Simulation summary

According to r2SCAN, Hg-site In (InHg) (site 3 of 3) in mercury zinc telluride (Hg$_{3}$ZnTe$_{4}$) in R3m, #160 (1 of 12 replaced) has a calculated gap between filled and empty levels of 0.000 eV.
According to r2SCAN, a substitutional Mg atom (MgSi) in BC8 Si (1 of 64 replaced) has a calculated gap between filled and empty levels of 0.000 eV.
At the LDA (VWN) level, Te-site As (AsTe) (site 2 of 5) in Sb$_{4}$SeTe$_{5}$ in R3m, #160 (As doping level: 20%) shows a calculated gap between filled and empty levels of 0.000 eV.
At the HSE06 level, As-site Te (TeAs) (site 1 of 5) in In$_{7}$AlAs$_{5}$Sb$_{3}$ in Pm, #6 (1 of 10 replaced) shows a calculated gap between filled and empty levels of 0.000 eV.
At the vdW-DF-cx level, In$_{7}$GaPAs$_{7}$ in P1, #1 shows a calculated gap between filled and empty levels of 0.019 eV.
According to PBEsol, O-site N (NO) (site 1 of 9) in gallium aluminum oxide (GaAlO$_{3}$) in Cm, #8 (1 of 27 replaced) has a calculated gap between filled and empty levels of 1.197 eV.
According to HSE06, Mg-site Au (AuMg) in magnesium titanium fluoride (MgTiF$_{6}$) in Fm$\bar{3}$m, #225 (1 of 8 replaced) has a calculated gap between filled and empty levels of 3.057 eV, a net spin moment of the cell of 1 μB and a largest spin moment on one atom of 0.694 μB.
According to DD-r²SCANH, Pt substituting for V in scheelite-type YVO4 in I41/a (1 in 4) has a calculated gap between filled and empty levels of 1.887 eV, a net spin moment of the cell of 1 μB and a largest spin moment on one atom of 0.431 μB.
According to HSE06, a neutral vacancy on the Al sublattice (VAl) in titanium aluminum oxide (Ti$_{6}$Al$_{2}$O) in Fm$\bar{3}$m, #225 (36-atom simulation cell) has a calculated gap between filled and empty levels of 0.000 eV.
At the PBEsol level, Ga$_{4}$Al$_{2}$AsSb$_{5}$ in P1, #1 shows a calculated gap between filled and empty levels of 0.000 eV.
According to HSE06, Sn substituting for In in Ag4InBi in F-43m (1 in 4) has a calculated gap between filled and empty levels of 0.000 eV.
At the HSE06 level, Li$_{6}$Nb$_{2}$PO$_{6}$ in P1, #1 (dopants on mutually distant sites) shows a calculated gap between filled and empty levels of 1.151 eV.
At the r2SCAN level, Al-site Si (SiAl) (next to 3 P and 1 Sb) in Al$_{5}$PAsSb$_{3}$ in R3m, #160 (1 of 20 replaced) (remark: doubtful: the moment doesn't fit the electron count, so bands are partly filled on this k-mesh) shows a calculated gap between filled and empty levels of 0.000 eV.
At the rVV10 level, the neutral H interstitial (H$_\text{i}$) in hafnium platinum selenide (Hf$_{3}$PtSe$_{8}$) in C2/m, #12 (36-atom simulation cell) shows a calculated gap between filled and empty levels of 0.000 eV.
At the r2SCAN level, yttrium platinum boride (YPt$_{2}$B) in P3$_{2}$12, #153 shows a calculated gap between filled and empty levels of 0.000 eV.
At the r2SCAN level, a neutral vacancy on the P sublattice (VP) (site 6 of 7) in Ga$_{8}$P$_{7}$As in P3m1, #156 (48-atom simulation cell) shows a calculated gap between filled and empty levels of 0.000 eV.
At the r²SCAN+D3(BJ)-ATM level, Sb-site Si (SiSb) (site 2 of 2) in Ga$_{2}$Al$_{2}$As$_{3}$Sb in Cm, #8 (1 of 6 replaced) shows a calculated gap between filled and empty levels of 0.000 eV.
At the PBEsol level, SnAg2BeSe4 in #82 shows a calculated gap between filled and empty levels of 0.366 eV.
According to HSE06, Ca-site Na (NaCa) in cubic antiperovskite Ca$_{3}$SnO (Na doping level: 16.7%) has a calculated gap between filled and empty levels of 0.000 eV.
At the HSE06 level, Cs substituting for Ba in BaAuSb in P63/mmc (1 in 8) shows a calculated gap between filled and empty levels of 0.000 eV.
At the r2SCAN level, a neutral vacancy on the Ga sublattice (VGa) (site 4 of 7) in InGa$_{7}$As$_{3}$Sb$_{5}$ in Pm, #6 (32-atom simulation cell) shows a calculated gap between filled and empty levels of 0.000 eV.
According to PBEsol, Co-site Sn (SnCo) in double perovskite Sr$_{2}$CoNbO$_{6}$ in Fm$\bar{3}$m, #225 (1 of 4 replaced) has a calculated gap between filled and empty levels of 0.000 eV.
At the HSE06+D3(BJ) level, Se-site Cl (ClSe) in Po$_{2}$Bi$_{2}$Se in R$\bar{3}$m, #166 (1 of 7 replaced) shows a calculated gap between filled and empty levels of 0.000 eV.
According to mBEEF, a neutral vacancy on the Ge sublattice (VGe) (site 2 of 10) in tin germanide (SnGe$_{5}$) in P3m1, #156 (48-atom simulation cell) has a calculated gap between filled and empty levels of 0.000 eV.